Crystal	Symmetry	Theory	Spin polarisation of the current, negative for the minority spin [%]	Lowest plasma frequency of any direction [eV]	Highest plasma frequency of any direction [eV]	Resistivity times mean free path [10⁻¹⁶ Ω m²]	Resistivity times mean free path, along the best axis [10⁻¹⁶ Ω m²]	Resistivity times mean free path, along the worst axis [10⁻¹⁶ Ω m²]
Co₂LuSi₂	I4/mmm	r2SCAN	0.00	3.58	5.17	15.0	10.9	18.6
Al₄Ba	Cmcm	r2SCAN	0.00	1.90	3.29	49.0	30.7	70.3
Al₃FeTa₂	R3̄m	r2SCAN	5	3.22	3.59	17.2	16.8	18.0
Co₂PaSi₂	I4/mmm	r2SCAN	79	2.89	3.76	18.1	13.2	22.2
Mo₄Si₇	P4̄c2	r2SCAN	0.00	1.46	2.45	27.1	20.6	72.6
Ta2FeOsAl2	P21/m	r2SCAN	10	2.67	3.66	17.6	12.9	22.1
Co₄Mn₃V	Im3̄m	r2SCAN	70	3.26	3.26	20.8	20.8	20.8
Co₂FeMn	Fm3̄m	r2SCAN	71	3.22	3.22	18.3	18.3	18.3
Ru5ZnAl7	Cmmm	r2SCAN	0.00	2.18	4.37	18.1	13.7	48.5
CoScSi	Pnma	r2SCAN	0.00	1.14	1.52	53.4	41.6	71.6
GaCo₃TaTi	P3m1	r2SCAN	100	1.55	2.05	47.1	32.7	60.3
Ni₄W₂Ta₃	I4/mmm	r2SCAN	0.00	2.43	4.20	15.4	12.0	34.1
FeAl	P21/m	r2SCAN	0.00	2.01	3.55	17.9	11.9	32.2
Al₈TaTi₃	Imm2	r2SCAN	0.00	2.90	3.74	19.6	15.7	28.1
AlMoSi	P3₂12	r2SCAN	0.00	2.43	3.84	18.0	11.9	24.3
Al₈FeTc₃	P4/mmm	r2SCAN	23	2.50	2.95	22.2	19.2	24.0
GaCo₃Ge₂	P6/mmm	r2SCAN	0.00	2.10	4.66	21.3	11.0	39.8
Ir₂Ru₃V	Cmcm	r2SCAN	0.00	3.83	4.77	11.4	10.0	15.7
CuNi₄Hf	R3m	r2SCAN	5	2.67	3.16	15.0	13.8	18.2
AlPtLa	Pnma	r2SCAN	0.00	2.06	2.94	30.8	26.6	41.4
AlNiHf	P6̄2m	r2SCAN	0.00	1.11	5.10	23.1	8.9	117.7
Al₂Cu₃NiTi₂	Pn3̄m	r2SCAN	0.00	3.79	3.79	15.5	15.5	15.5
Ni₅Ge	Cmme	r2SCAN	0.00	1.98	2.97	14.5	11.2	24.3